crystal & system & theory & remark & harmonic wave number of the lowest-energy mode in the band [cm⁻¹] & harmonic wavenumber of the highest mode in the band [cm⁻¹] \\
\hline
OH-terminated amorphous SiO$_2$ (4.1 OH nm⁻²) & band of the rock of CH2 bonded to C and N (the lower in wavenumber of 2 such; 2 modes per cell) at the reacting site after the step O-H* + SiMe3(NC4H8) → O-SiMe2(NC4H8)* + CH4, 1.5 nm² per periodic cell & r2SCAN+rVV10 & such values missed their lab check in r2SCAN+rVV10; one small patch, and a learned potential made the glass; the product may have lower forms & 964 & 973 \\
bare Ru(0001) & band of the torsion of CH3 bonded to three Ru (2 modes per cell) at the reacting site before the step AlMe2* → AlMe* + Me* (earlier: AlMe3 monomer dissociates at its bond to Me), 1.0 nm² cell & r2SCAN+rVV10 & such values missed their lab check in r2SCAN+rVV10; one Me had left the Al atom beforehand, which the equation doesn't show; other bonds also changed, which the equation doesn't show & 477 & 481 \\
otherwise H-covered Si(110) & band of the bend of SiH bonded to three Si (the lower in wavenumber of 2 such; 2 modes per cell) at the reacting site after the step Ge2H6(g) → GeH3* + GeH3* (at two bonded surface atoms (bare Ge and bare Ge)), 1.3 nm² cell & r2SCAN+rVV10 & the product may have lower forms & 609 & 617 \\